At the Stillinger-Weber (force field) level, ordered Hg0.4Zn0.6Te in R3m, rhombohedral shows a volume of 30.4 Å³ per atom.
At the HSE06 level, a Ca_K center (12-fold site) in K4Ru2OCl10 in I4/mmm, tetragonal (25% Ca) (remark: doubtful: the cells may be in different spin or electronic states, so their differences needn't come from the stated change) shows a calculated widest gap near the Fermi level of 2.038 eV and a calculated gap between filled and empty levels of 2.038 eV.
According to r2SCAN, a neutral Mg interstitial in CaMgZn2Al in I-4m2 (25-atom cell, from the pure elements) has a formation energy of 1.98 eV.
According to r²SCAN+D3(BJ), Sb2SSeTe in P21/m has a volume of 28.7 Å³ per atom.
According to r2SCAN, HfTe in P-6m2, hexagonal has a formation energy of -0.77 eV per atom.
At the r2SCAN level, a Rh_Co center in Mn2CoGe in F-43m, cubic (1 in 8) (remark: doubtful: the cells may be in different spin or electronic states, so their differences needn't come from the stated change) shows a substitution energy of -1.71 eV.
At the HISS+SOC level, a (010)-oriented In3BAs2Sb2 surface in Cm, monoclinic (10.5 Å film) shows an ionization energy of 5.21 eV.
At the r2SCAN level, a (110)-oriented Nb3Au surface in P4/mmm, tetragonal (7.1 Å film) shows a mean distance to the nearest neighbour of 2.749 Å, a distance between the film's outermost nuclei of 4.724 Å and a shortest distance between two atoms of 2.708 Å.
At the r2SCAN level, a (111)-oriented Cs2WBr6 surface in Fm-3m, cubic (12.2 Å film) shows a mean distance to the nearest neighbour of 2.809 Å, a distance between the film's outermost nuclei of 9.154 Å and a shortest distance between two atoms of 2.534 Å.
According to r²SCAN+D3(BJ)+SOC, a (11-20)-oriented Hf2NbMoC4 surface in R3m, rhombohedral (4.8 Å film) has a density of states within about 0.2 eV of the Fermi level of 0.399 states/eV per atom.
According to r2SCAN, ordered Hf2TiSi0.5Ge1.5 in Amm2, orthorhombic has a formation energy of -0.77 eV per atom.
At the r2SCAN level, the (100) surface of SrPt2CuGa in I-4m2 (6.3 Å film) shows a surface energy of 1.09 J/m².
At the r2SCAN level, O substituting for N in Hf3ZrN in Pm-3m (1 in 8) shows a lattice constant a of 4.509 Å, a mean distance from the doped site to its 6 nearest neighbours of 2.280 Å and a change in volume per atom of -0.024 %.
According to HSEsol, a (101)-oriented Au8Al surface in I4/mmm, tetragonal (10.8 Å film) has a calculated band gap of 0.00 eV.
At the HSE06 level, VRuTe3 in R-3, rhombohedral (remark: doubtful) shows a volume of 23.6 Å³ per atom.
According to SCAN+rVV10, an O_i⁰ center in Fe2Co2PtNi3 in Pmm2, orthorhombic (32-atom cell, from the pure elements) (remark: doubtful: it includes the strain energy of another functional's geometry) has a formation energy of -0.63 eV.